Computed values

PBEsol against the same structure gives LiFe5O8 [F-43m] (compare: structure) an energy in PBEsol above the lower structure in its try's report of 35 meV per atom.

Experimentally, B2O3 (amorphous) has a formation enthalpy of -299.84 kcal/mol (298 K, glass). DFT-r2SCAN predicts that B2O3 [C2] has a formation energy of -2.52 eV per atom.

DFT-r2SCAN gives Mn3PN4 [I-42m] a volume of 10.9 Å³ per atom.

DFT-r2SCAN gives CsAgMgI4 [I222] a density of 4.01 g/cm³, an energy above competing phases of 6 meV/atom and a cohesive energy of 2.61 eV/atom.

r2SCAN+rVV10 predicts that CsLiWO4 [I-4] has a magnetic moment of 0.00 μB per atom.

DFT-HSE06 predicts that CoSiTe3 [R-3] has a computed band gap of 0.92 eV.

DFT-r2SCAN gives BeSiC [Cmcm] a formation energy of 0.04 eV per atom.

DFT-r2SCAN predicts that Dy2Ga5Ge7 [P1] has a volume of 22.1 Å³ per atom.